Calculations on Co₆MgGe₆ (P6/mmm) (r2SCAN structure) with r2SCAN + spin-orbit coupling yield a Sharvin conductance per unit area through the (0001) plane of 0.786 ×10¹⁵ S/m², a Sharvin conductance per unit area through the (101̄0) plane of 0.189 ×10¹⁵ S/m², a Sharvin conductance per unit area through the (112̄0) plane of 0.193 ×10¹⁵ S/m² and a Sharvin conductance per unit area through the (101̄1) plane of 0.438 ×10¹⁵ S/m².
Calculations on HfI₃ (P6₃/mcm) (r2SCAN structure) with PBEsol (remark: without dispersion, so weakly bound layers or chains may lie too far apart) yield a Sharvin conductance per unit area through the (0001) plane of 0.204 ×10¹⁵ S/m², a Sharvin conductance per unit area through the (101̄0) plane of 0.0778 ×10¹⁵ S/m², a Sharvin conductance per unit area through the (112̄0) plane of 0.0772 ×10¹⁵ S/m² and a Sharvin conductance per unit area through the (101̄1) plane of 0.171 ×10¹⁵ S/m².
Calculations on Os₂B₃ (P6₃/mmc) (r2SCAN structure) with r2SCAN yield a Sharvin conductance per unit area through the (0001) plane of 0.278 ×10¹⁵ S/m², a Sharvin conductance per unit area through the (101̄0) plane of 0.489 ×10¹⁵ S/m², a Sharvin conductance per unit area through the (112̄0) plane of 0.523 ×10¹⁵ S/m² and a Sharvin conductance per unit area through the (101̄1) plane of 0.488 ×10¹⁵ S/m².
Calculations on ZrPdSi (Pnma) (r2SCAN structure, axes b < a < c) with r2SCAN yield a Sharvin conductance per unit area through the (111) plane of 0.0552 ×10¹⁵ S/m².
With LAK, we obtain for V₂Nb₄Si₅ (Ibam) (r2SCAN structure, axes c < a < b) a Sharvin conductance per unit area through the (001) plane of 0.420 ×10¹⁵ S/m², a Sharvin conductance per unit area through the (100) plane of 0.379 ×10¹⁵ S/m², a Sharvin conductance per unit area through the (010) plane of 0.271 ×10¹⁵ S/m², a Sharvin conductance per unit area through the (110) plane of 0.365 ×10¹⁵ S/m², a Sharvin conductance per unit area through the (101) plane of 0.425 ×10¹⁵ S/m² and a Sharvin conductance per unit area through the (011) plane of 0.416 ×10¹⁵ S/m².
With LAK, we obtain for L12 Zn₃Nb (r2SCAN structure) a Sharvin conductance per unit area through the (001) plane of 0.488 ×10¹⁵ S/m², a Sharvin conductance per unit area through the (110) plane of 0.501 ×10¹⁵ S/m² and a Sharvin conductance per unit area through the (111) plane of 0.473 ×10¹⁵ S/m².
With TASK, we obtain for SnTi₂C MAX phase (P6₃/mmc) (remark: not checked against measurements) a Sharvin conductance per unit area through the (0001) plane of 0.320 ×10¹⁵ S/m², a Sharvin conductance per unit area through the (101̄0) plane of 0.636 ×10¹⁵ S/m², a Sharvin conductance per unit area through the (112̄0) plane of 0.637 ×10¹⁵ S/m², a Sharvin conductance per unit area through the (101̄1) plane of 0.638 ×10¹⁵ S/m² and an orientation-averaged ballistic conductance per unit area of 0.569 ×10¹⁵ S/m².
With r2SCAN + spin-orbit coupling, we obtain for SnPdY (Pnma) (r2SCAN structure, axes b < a < c) a Sharvin conductance per unit area through the (001) plane of 0.312 ×10¹⁵ S/m², a Sharvin conductance per unit area through the (100) plane of 0.372 ×10¹⁵ S/m², a Sharvin conductance per unit area through the (010) plane of 0.465 ×10¹⁵ S/m², a Sharvin conductance per unit area through the (110) plane of 0.437 ×10¹⁵ S/m², a Sharvin conductance per unit area through the (101) plane of 0.357 ×10¹⁵ S/m² and a Sharvin conductance per unit area through the (011) plane of 0.436 ×10¹⁵ S/m².
Calculations on NaCu4Sb2 (R-3m) (r2SCAN structure) with HSE06 yield a Sharvin conductance per unit area through the (0001) plane of 0.0383 ×10¹⁵ S/m², a Sharvin conductance per unit area through the (101̄0) plane of 0.447 ×10¹⁵ S/m², a Sharvin conductance per unit area through the (112̄0) plane of 0.421 ×10¹⁵ S/m² and a Sharvin conductance per unit area through the (101̄1) plane of 0.443 ×10¹⁵ S/m².
Calculations on LaAu (Pnma) (r2SCAN structure, axes b < c < a) with r2SCAN + spin-orbit coupling yield a Sharvin conductance per unit area through the (001) plane of 0.250 ×10¹⁵ S/m², a Sharvin conductance per unit area through the (100) plane of 0.195 ×10¹⁵ S/m², a Sharvin conductance per unit area through the (010) plane of 0.214 ×10¹⁵ S/m², a Sharvin conductance per unit area through the (110) plane of 0.216 ×10¹⁵ S/m², a Sharvin conductance per unit area through the (101) plane of 0.241 ×10¹⁵ S/m² and a Sharvin conductance per unit area through the (011) plane of 0.227 ×10¹⁵ S/m².
Calculations on IrGe (Pnma) (r2SCAN structure, axes b < a < c) with LAK yield a Sharvin conductance per unit area through the (111) plane of 0.741 ×10¹⁵ S/m².
With HSE06, we obtain for AlB2-type NbB2 (P6/mmm) (remark: not checked against measurements) a Sharvin conductance per unit area through the (0001) plane of 1.26 ×10¹⁵ S/m², a Sharvin conductance per unit area through the (101̄0) plane of 1.24 ×10¹⁵ S/m², a Sharvin conductance per unit area through the (112̄0) plane of 1.25 ×10¹⁵ S/m², a Sharvin conductance per unit area through the (101̄1) plane of 1.24 ×10¹⁵ S/m² and an orientation-averaged ballistic conductance per unit area of 1.24 ×10¹⁵ S/m².
With r2SCAN + spin-orbit coupling, we obtain for MoZrGe (Pnma) (r2SCAN structure, axes b < a < c) a Sharvin conductance per unit area through the (111) plane of 0.296 ×10¹⁵ S/m².
Calculations on PdBa (Cmcm) (r2SCAN structure, axes a < c < b) with LAK yield a Sharvin conductance per unit area through the (111) plane of 0.0823 ×10¹⁵ S/m².
Calculations on Rh₂LaSi₂ (I4/mmm) (r2SCAN structure) with HSE06 yield a Sharvin conductance per unit area through the (001) plane of 0.549 ×10¹⁵ S/m², a Sharvin conductance per unit area through the (100) plane of 0.336 ×10¹⁵ S/m², a Sharvin conductance per unit area through the (110) plane of 0.325 ×10¹⁵ S/m², a Sharvin conductance per unit area through the (101) plane of 0.384 ×10¹⁵ S/m² and a Sharvin conductance per unit area through the (111) plane of 0.356 ×10¹⁵ S/m².
Calculations on Y2Ir3Ge5 (Ibam) (r2SCAN structure, axes c < a < b) with HSE06 yield a Sharvin conductance per unit area through the (001) plane of 0.246 ×10¹⁵ S/m², a Sharvin conductance per unit area through the (100) plane of 0.221 ×10¹⁵ S/m², a Sharvin conductance per unit area through the (010) plane of 0.259 ×10¹⁵ S/m², a Sharvin conductance per unit area through the (110) plane of 0.254 ×10¹⁵ S/m², a Sharvin conductance per unit area through the (101) plane of 0.242 ×10¹⁵ S/m² and a Sharvin conductance per unit area through the (011) plane of 0.252 ×10¹⁵ S/m².